Calculated properties

K8FeSb7S16 (C2) by r²SCAN+rVV10 → V/N 28.7 Å3/atom
Ti2PSe2(0001) surface (P63/mmc) by r2SCAN → vacuum work function 5.35 eV
thallium arsenic selenide (Tl3AsSe3) (R3m) by r²SCAN+rVV10 → E_b (hydrogenic donor) 8.4 meV, effective donor Bohr radius a_D 35.8 Å, ε_static (point-charge screening) 23.9
Sc2Hf3P6(10-1) surface (C2/m) by r2SCAN → vacuum work function 4.66 eV
ZnMoN2 (P63mc) by r2SCAN → G-modulus 112 GPa, Young's modulus E 294 GPa
ScTa4Ge3(310) surface (I4/mcm) by r2SCAN → specific surface energy 1.94 J m-2
Ca6HgI12 (R-3) by r2SCAN → formation energy per atom -1.73 eV per atom
LuSBr (Pmmn) by HSE06 → calculated smallest direct gap 3.98 eV, density ρ 4.89 g/cm^3, energy relative to competing phases -22 meV atom⁻¹ [experimental value: density = 5.67 g/cm³ (FeOCl type, X-ray density)]
LaAg5 (P6/mmm), (0001) surface by the study of adsorption in HSE06 (starting from r²SCAN's structures) → HSE06 ΔE_ads(H) -0.27 eV, CO adsorption energy (HSE06) -0.61 eV, ΔE_ads(H) − ΔE_ads(CO) (HSE06) 0.34 eV
Ta4CN3 (R3m) by r2SCAN → V/N 10.9 Å3/atom
BeGa2GeAs4 (I-42m) by HSE06 → calculated smallest direct gap 1.68 eV, calculated SOC-corrected band gap 1.24 eV
CsLuO2 (R-3m) by r2SCAN → formation energy per atom -2.86 eV per atom